First-principles data

NaBiTe2 (space group R-3m), (10-14) surface by r²SCAN → surface energy per unit area 0.24 J/m²
Nd3O7Ta (space group C222_1), (0 1 1) surface by r²SCAN → surface energy per unit area 0.94 J/m²